First-principles data

| Crystal | Symmetry | Case | Functional | Remark | Result |
|---|---|---|---|---|---|
| monoclinic gallium(III) oxide | - | substitutional Mg impurity at the Ga site complexed with a substitutional Al impurity at the Ga site (Mg_Ga–Al_Ga), charge +1, spin 1, on the Ga site with 6 O at a mean 2.00 Å and the Ga site with 6 O at a mean 2.00 Å, about C1 symmetry, nucleus: Mg with 6 O at 1.96 to 2.16 Å, part of the defect, 2.14 Å from the atom with the most spin | DD-PBE0 on HSE06 geometries | - | ²⁵Mg nuclear quadrupole coupling constant -10.4 MHz; net spin within the atom's Voronoi cell -0.007 electrons |
| α-quartz silica | - | substitutional S impurity at the O site complexed with a substitutional Mg impurity at the Si site (S_O–Mg_Si), charge +1, spin 1/2, about C1 symmetry, nucleus: Mg with 4 O at 1.84 to 2.16 Å, part of the defect, 3.45 Å from the atom with the most spin | DD-PBE0 on HSE06 geometries | this charge is never the stable one | ²⁵Mg nuclear quadrupole coupling constant 21.2 MHz; net spin within the atom's Voronoi cell -0.001 electrons |
| periclase (magnesium oxide) | - | O vacancy complexed with a substitutional Ga impurity at the Mg site (V_O–Ga_Mg), charge 0, spin 1/2, about C4v symmetry, nucleus: Mg with 6 O at 2.03 to 2.12 Å, 4.25 Å from the atom with the most spin, mean of 4 alike | HSE06 | - | ²⁵Mg nuclear quadrupole coupling constant -4.16 MHz; EFG asymmetry parameter η 0.05; net spin within the atom's Voronoi cell 0.004 electrons; s contribution to the site's PAW-sphere spin magnetisation 0.001 electrons; N_p↑ − N_p↓ in the atom's PAW sphere 0.001 electrons |
| o-hafnia | Pca2₁ | substitutional Mg impurity at the Hf site (Mg_Hf), charge -1, spin 1/2, about C1 symmetry, nucleus: Mg with 6 O at 2.10 to 2.22 Å, part of the defect, 2.11 Å from the atom with the most spin | DD-PBE0 on HSE06 geometries | this charge is never the stable one; the electron may be partly the host's own | ²⁵Mg nuclear quadrupole coupling constant 4.87 MHz; net spin within the atom's Voronoi cell -0.004 electrons |
| diamond (carbon) | - | H interstitial complexed with Mg at a substitutional site (Hᵢ–Mg_C), charge +1, spin 1, about C3v symmetry, nucleus: Mg with 1 H at 1.58 Å and 10 C at 1.82 to 2.59 Å, part of the defect, 1.82 Å from the atom with the most spin | DD-PBE0 on HSE06 geometries | - | ²⁵Mg nuclear quadrupole coupling constant 15.1 MHz; net spin within the atom's Voronoi cell 0.099 electrons |
| theta-Al2O3 | C2/m | Mg on Al's site next to interstitial H, charge +1, spin 1/2, on the Al site with 6 O at a mean 1.93 Å, about C1 symmetry, nucleus: Mg with 6 O at 1.94 to 2.17 Å, part of the defect, 2.11 Å from the atom with the most spin | DD-PBE0 on HSE06 geometries | HSE06, which gave the structure, may spread the hole too far | ²⁵Mg nuclear quadrupole coupling constant -11.3 MHz; net spin within the atom's Voronoi cell -0.004 electrons |
| 4H-SiC | P63mc | Mg on Si's site next to Sc on Si's site, 4H polytype, charge -1, spin 1, on the hexagonal site of Si and the quasi-cubic site of Si, about C1 symmetry, nucleus: Mg with 4 C at 2.06 to 2.14 Å, part of the defect, 2.09 Å from the atom with the most spin | r²SCAN on HSE06 geometries | the ground state is unsure | ²⁵Mg nuclear quadrupole coupling constant -13.1 MHz; net spin within the atom's Voronoi cell 0.068 electrons |
| wurtzite aluminum nitride | P6₃mc | H interstitial complexed with a substitutional Mg impurity at the Al site (Hᵢ–Mg_Al), charge +1, spin 1/2, about Cs symmetry, nucleus: Mg with 4 N at 1.98 to 2.23 Å, part of the defect, 2.23 Å from the atom with the most spin | HSE06 | the sign means little, as η is near 1 | ²⁵Mg nuclear quadrupole coupling constant -17.2 MHz; EFG asymmetry parameter η 0.96 |
| HZO (HfZrO₄) | Pc | substitutional W impurity at the Hf site complexed with a substitutional Mg impurity at the Hf site (W_Hf–Mg_Hf), polar orthorhombic phase, Hf and Zr in alternate (001) planes, charge +1, spin 1/2, about C1 symmetry, nucleus: Mg with 6 O at 2.03 to 2.38 Å, part of the defect, 2.1 Å from the atom with the most spin | r²SCAN on HSE06 geometries | - | ²⁵Mg nuclear quadrupole coupling constant 4.62 MHz; net spin within the atom's Voronoi cell -0.005 electrons |
| bixbyite indium(III) oxide | - | substitutional N impurity at the O site complexed with a substitutional Mg impurity at the In site (N_O–Mg_In), charge +1, spin 1/2, on the In site with 6 O at a mean 2.19 Å, about C1 symmetry, nucleus: Mg with 5 O at 2.02 to 2.12 Å and 1 N at 2.34 Å, part of the defect, 2.34 Å from the atom with the most spin | HSE06 | - | ²⁵Mg nuclear quadrupole coupling constant 11.1 MHz; EFG asymmetry parameter η 0.56; net spin within the atom's Voronoi cell 0.011 electrons; s contribution to the site's PAW-sphere spin magnetisation -0.002 electrons; integrated d spin density inside the atomic PAW sphere 0.002 electrons |
| h-BN | P63/mmc | Mg on B's site, at the measured lattice, charge +1, spin 1, about C3v symmetry, nucleus: Mg with 4 N at 1.99 to 2.11 Å, part of the defect, 1.99 Å from the atom with the most spin | PBEsol on HSE06 geometries | - | ²⁵Mg nuclear quadrupole coupling constant -10.4 MHz; net spin within the atom's Voronoi cell 0.005 electrons |
| monoclinic ZrO2 | P21/c | Mg on Zr's site next to N on O's site, charge +2, spin 1/2, on the O site with 3 Zr at a mean 2.09 Å, about C1 symmetry, nucleus: Mg with 4 O at 1.94 to 2.03 Å and 1 N at 2.03 Å, part of the defect, 2.03 Å from the atom with the most spin | PBEsol on HSE06 geometries | - | ²⁵Mg nuclear quadrupole coupling constant 11.8 MHz; net spin within the atom's Voronoi cell 0.023 electrons |
| β-silicon nitride | - | Si on the N site complexed with a substitutional Mg impurity at the Si site (Si_N–Mg_Si), charge 0, spin 1/2, on the N site with 3 Si at a mean 1.73 Å, about Cs symmetry, nucleus: Mg with 3 N at 2.12 to 2.18 Å and 1 Si at 2.45 Å, part of the defect, 2.53 Å from the atom with the most spin | DD-PBE0 on HSE06 geometries | - | ²⁵Mg nuclear quadrupole coupling constant -17.1 MHz; net spin within the atom's Voronoi cell 0.133 electrons |